Computed values

| Compound | Symmetry | Case | Method | Remark | Result |
|---|---|---|---|---|---|
| Sc2CH2 | #164 | (0001) biaxial strain, ε = +0.5% | WC | - | DOS within ~0.2 eV of E_F 0.145 states/eV per atom; total energy per atom referenced to zero strain 0.295 meV/atom; average in-plane stress (tensile positive) 1.445 GPa |
| SrAu2GeSn | Imm2 | - | r²SCAN+rVV10 | - | DOS within ~0.2 eV of E_F 0.268 states/eV per atom |
| BaMgAl | I4/mmm | - | HSE06 | - | DOS within ~0.2 eV of E_F 0.558 states/eV per atom |
| TaF4 | I4/mmm | -1% biaxial strain in the (001) plane | r²SCAN+rVV10+SOC | - | DOS within ~0.2 eV of E_F 0.413 states/eV per atom; total energy per atom referenced to zero strain 2.922 meV/atom; average in-plane stress (tensile positive) -3.748 GPa |
| FePd2Cu | P4/mmm | +1.5% uniaxial strain along [001] | r²SCAN+rVV10 | - | DOS within ~0.2 eV of E_F 0.554 states/eV per atom; average v_F 5.272 10⁵ m/s; spin polarization around the Fermi energy -52.98 %; highest spin moment of any atom 3.339 Bohr magnetons; total energy per atom referenced to zero strain 0.522 meV/atom; uniaxial stress (tension positive) 1.032 GPa |
| Ta2Ni3Ir | #166 | fixed Ta2CoNi3 cell | vdW-DF-C09 | - | DOS within ~0.2 eV of E_F 1.047 states/eV per atom |
| MAX-phase Zr2InN | - | uniaxial [0001] strain of +1.5%, laterally clamped | WC | - | DOS within ~0.2 eV of E_F 0.410 states/eV per atom |
| YPt4Ag | #216 | - | GGA-PBEsol | - | DOS within ~0.2 eV of E_F 0.723 states/eV per atom; Voigt–Reuss–Hill shear modulus 84.79 GPa; isotropic Young's modulus in the Voigt–Reuss–Hill (VRH) scheme 221.9 GPa; elastic constant C11 281.9 GPa; elastic constant C12 149.1 GPa; elastic constant C44 99.84 GPa |
| TiV2Ru | #216 | - | GGA-PBEsol | - | DOS within ~0.2 eV of E_F 1.112 states/eV per atom; average v_F 3.854 10⁵ m/s; Voigt–Reuss–Hill shear modulus 65.73 GPa; isotropic Young's modulus in the Voigt–Reuss–Hill (VRH) scheme 178.9 GPa; elastic constant C11 344.8 GPa; elastic constant C12 149.2 GPa |
| BaY | #164 | - | WC | - | DOS within ~0.2 eV of E_F 1.455 states/eV per atom |
| CsAgAlF6 | #5 | fixed RbAgAlF6 cell | optB88-vdW | - | DOS within ~0.2 eV of E_F 0.727 states/eV per atom |
| WAl | Fd-3m | - | r²SCAN | - | DOS within ~0.2 eV of E_F 0.191 states/eV per atom; average v_F 4.499 10⁵ m/s; intraband plasma frequency ω_p (isotropic average) 2.921 eV; mean ρ_0 × λ over crystal directions 33.93 10⁻¹⁶ Ω m² |
| In2Ga2Sb3As | #156 | (0001) biaxial strain, ε = -1.5% | r²SCAN+rVV10 | - | DOS within ~0.2 eV of E_F 0.061 states/eV per atom |
| HfIr4Al3 | P4/mmm | - | MS-B86bl | - | DOS within ~0.2 eV of E_F 0.231 states/eV per atom |
| Al5Ge3 | P1 | - | LDA | - | DOS within ~0.2 eV of E_F 0.276 states/eV per atom |
| TaMoCN | Pmn21 | - | mBEEF | - | DOS within ~0.2 eV of E_F 0.367 states/eV per atom |
| CaAg2In | #225 | - | HSE06 | - | DOS within ~0.2 eV of E_F 0.371 states/eV per atom; average v_F 9.322 10⁵ m/s |
| LaLu2In | #123 | - | HSE06 | - | DOS within ~0.2 eV of E_F 0.770 states/eV per atom; average v_F 3.403 10⁵ m/s |
| Ti2Al3 | #12 | - | r²SCAN+SOC | - | DOS within ~0.2 eV of E_F 0.749 states/eV per atom |
| SnGe4 | #74 | biaxially strained by +2.4% in the (100) plane, cell otherwise fixed | vdW-DF-cx | - | DOS within ~0.2 eV of E_F 0.076 states/eV per atom |
| Ru3AlNi2 | P3m1 | - | AM05 | - | DOS within ~0.2 eV of E_F 0.828 states/eV per atom |
| AgAl5 | #123 | - | r²SCAN | - | DOS within ~0.2 eV of E_F 0.342 states/eV per atom; intraband plasma frequency ω_p (isotropic average) 9.580 eV; in-plane Drude plasma frequency 10.52 eV; intraband plasma energy for polarisation parallel to the c axis 7.364 eV; mean ρ_0 × λ over crystal directions 7.128 10⁻¹⁶ Ω m²; (ρλ)_ab 6.039 10⁻¹⁶ Ω m² |
| MgLaAgAu | #160 | - | r²SCAN | - | DOS within ~0.2 eV of E_F 0.661 states/eV per atom; average v_F 5.246 10⁵ m/s; intraband plasma frequency ω_p (isotropic average) 5.020 eV; in-plane Drude plasma frequency 5.553 eV; intraband plasma energy for polarisation parallel to the c axis 3.730 eV; mean ρ_0 × λ over crystal directions 12.13 10⁻¹⁶ Ω m² |
| PbSi2CGe2 | #44 | - | GGA-PBEsol | - | DOS within ~0.2 eV of E_F 0.351 states/eV per atom |
| ZrNiGe2 | #129 | - | LDA (VWN) | - | DOS within ~0.2 eV of E_F 0.638 states/eV per atom |
| Sc3Pd2Ga | P4/mmm | - | HSE06 | doubtful: the average over energy may be far from the value at the Fermi level itself, and can even change the other way | DOS within ~0.2 eV of E_F 0.430 states/eV per atom |
| Pt3Al | Pm-3m | - | MS2 | - | DOS within ~0.2 eV of E_F 0.649 states/eV per atom; average v_F 3.792 10⁵ m/s |
| GaB3N3As | #160 | fixed AlB3N3As cell | GGA-PBEsol | - | DOS within ~0.2 eV of E_F 0.099 states/eV per atom |
| PbCrF6 | R-3m | - | r²SCAN | doubtful: the run may have ended in a false, metastable or unconverged electronic or spin state | DOS within ~0.2 eV of E_F 0.646 states/eV per atom |
| Zr4CdGa | I422 | +2% uniaxial strain along [110], other dimensions held | OFR2 | - | DOS within ~0.2 eV of E_F 1.149 states/eV per atom |
| AgAuO2 | #47 | - | GGA-PBEsol | - | DOS within ~0.2 eV of E_F 0.316 states/eV per atom; average v_F 3.177 10⁵ m/s; mean ρ_0 × λ over crystal directions 28.71 10⁻¹⁶ Ω m² |
| Ba2SrCd2 | #164 | fixed Ba2SrIn2 cell | r²SCAN+D4 | - | DOS within ~0.2 eV of E_F 1.135 states/eV per atom |